Calculations on Fe2Sb2PS in No. 6 with DFT-PBEsol yield an average DOS within approximately ±0.4 eV of the Fermi level of 0.419 states/eV per atom, an electron spin polarization in an energy window around EF of -7.17 % and a max. atomic spin moment ms of 0.650 μ_B.
With SCAN, we obtain for Li2VSe2 in No. 42 an average DOS within approximately ±0.4 eV of the Fermi level of 0.350 states/eV per atom, an electron spin polarization in an energy window around EF of 99.51 % and a max. atomic spin moment ms of 2.578 μ_B.
With optB88-vdW, we obtain for LaPd2Ga2 in No. 129 an average DOS within approximately ±0.4 eV of the Fermi level of 0.677 states/eV per atom.
Calculations on hexagonal close-packed Zr with AM05 yield an average DOS within approximately ±0.4 eV of the Fermi level of 1.080 states/eV per atom.
With vdW-DF-C09, we obtain for Li2Ag4SnGe in P4/mmm (1 + 1 superlattice) an average DOS within approximately ±0.4 eV of the Fermi level of 0.227 states/eV per atom.
Calculations on Ga2AlInN2As2 in No. 156 (1 + 1 superlattice) with DFT-PBE yield an average DOS within approximately ±0.4 eV of the Fermi level of 0.207 states/eV per atom.
Calculations on Zr2Sn2S4SeTe3 in No. 8 (1 + 1 superlattice) with DFT-PBEsol yield an average DOS within approximately ±0.4 eV of the Fermi level of 0.268 states/eV per atom.
Calculations on HfZrSeTe3 in P3m1 (1 + 1 superlattice) with DFT (LDA) yield an average DOS within approximately ±0.4 eV of the Fermi level of 0.307 states/eV per atom.
With LAK, we obtain for Ti2SeS in P21/c (2 + 2 superlattice) (remark: doubtful: the average over energy may be far from the value at the Fermi level itself, and can even change the other way) an average DOS within approximately ±0.4 eV of the Fermi level of 0.560 states/eV per atom.
With DFT-r2SCAN, we obtain for Ca3Pb in No. 221 (remark: doubtful) an average DOS within approximately ±0.4 eV of the Fermi level of 0.240 states/eV per atom.
Calculations on HfTiN in No. 65 (1 + 1 superlattice) with LAK yield an average DOS within approximately ±0.4 eV of the Fermi level of 0.427 states/eV per atom.
Calculations on PtAu in No. 123 (1 + 1 superlattice) with rSCAN (remark: doubtful) yield an average DOS within approximately ±0.4 eV of the Fermi level of 0.720 states/eV per atom.
Calculations on ScVSiGe in No. 6 (1 + 1 superlattice) with DFT-r2SCAN yield an average DOS within approximately ±0.4 eV of the Fermi level of 0.520 states/eV per atom.
With LDA (VWN), we obtain for WN in No. 194 an average DOS within approximately ±0.4 eV of the Fermi level of 0.335 states/eV per atom.
With WC, we obtain for Cu in Fm-3m an average DOS within approximately ±0.4 eV of the Fermi level of 0.298 states/eV per atom, an intraband plasma frequency ωp (isotropic average) of 9.083 eV and a (ρλ)_avg over directions of 6.529 10⁻¹⁶ Ω m². In the lab, Cu (Fm-3m) shows a plasma energy of 9.3 eV (optical constants).
Calculations on TiMoGe2 in No. 187 with DFT (LDA) yield an average DOS within approximately ±0.4 eV of the Fermi level of 0.677 states/eV per atom.
Calculations on Pt2CuAl in No. 123 with DFT-r2SCAN yield an average DOS within approximately ±0.4 eV of the Fermi level of 0.194 states/eV per atom.
With DFT-PBE, we obtain for MnFe6Co in Amm2 an average DOS within approximately ±0.4 eV of the Fermi level of 0.988 states/eV per atom, an electron spin polarization in an energy window around EF of 34.65 % and a max. atomic spin moment ms of 2.354 μ_B.
Calculations on CoNiSi4 in No. 166 with DFT-PBEsol yield an average DOS within approximately ±0.4 eV of the Fermi level of 0.185 states/eV per atom.
Calculations on Fe4Co2AgAu in No. 47 (1 + 1 superlattice) with DFT-r2SCAN yield an average DOS within approximately ±0.4 eV of the Fermi level of 0.638 states/eV per atom, an electron spin polarization in an energy window around EF of -57.93 % and a max. atomic spin moment ms of 2.993 μ_B.
Calculations on MoVS4 in No. 187 with DFT-r2SCAN yield an average DOS within approximately ±0.4 eV of the Fermi level of 0.149 states/eV per atom, an electron spin polarization in an energy window around EF of -35.15 % and a max. atomic spin moment ms of 0.955 μ_B.
Calculations on Li2CuHgSb2 in No. 156 (2 + 2 superlattice) with PBE+D3(BJ) yield an average DOS within approximately ±0.4 eV of the Fermi level of 0.289 states/eV per atom.
Calculations on MnFeW2Si4 in No. 26 (2 + 2 superlattice) with r2SCAN+rVV10 yield an average DOS within approximately ±0.4 eV of the Fermi level of 0.545 states/eV per atom, an electron spin polarization in an energy window around EF of -1.72 % and a max. atomic spin moment ms of 2.352 μ_B.
Calculations on RuPtNi2Ge4 in No. 6 with DFT (LDA) yield an average DOS within approximately ±0.4 eV of the Fermi level of 0.358 states/eV per atom.
Calculations on HfTiZr2N4 in No. 25 (1 + 1 superlattice) with optB88-vdW yield an average DOS within approximately ±0.4 eV of the Fermi level of 0.298 states/eV per atom.
With DFT-r2SCAN, we obtain for LuAuGe in No. 186 an average DOS within approximately ±0.4 eV of the Fermi level of 0.131 states/eV per atom.
With DFT-PBEsol, we obtain for Zr3Nb3Hg2 in No. 150 (3 + 3 superlattice) an average DOS within approximately ±0.4 eV of the Fermi level of 1.018 states/eV per atom.
Calculations on TiSnS2TeSe in No. 156 (1 + 1 superlattice) with PBE+D3(BJ) yield an average DOS within approximately ±0.4 eV of the Fermi level of 0.205 states/eV per atom.
Calculations on W3Re in No. 10 with PW91 yield an average DOS within approximately ±0.4 eV of the Fermi level of 0.704 states/eV per atom.
Calculations on FeCoPd in No. 156 with PW91 yield an average DOS within approximately ±0.4 eV of the Fermi level of 1.155 states/eV per atom, an electron spin polarization in an energy window around EF of -57.68 % and a max. atomic spin moment ms of 2.722 μ_B.
With BLYP, we obtain for HgAs2 in I4122 an average DOS within approximately ±0.4 eV of the Fermi level of 0.198 states/eV per atom.
Calculations on FeHgSb2 in No. 164 with DFT-PBEsol yield an average DOS within approximately ±0.4 eV of the Fermi level of 0.794 states/eV per atom, an electron spin polarization in an energy window around EF of -53.64 % and a max. atomic spin moment ms of 1.325 μ_B.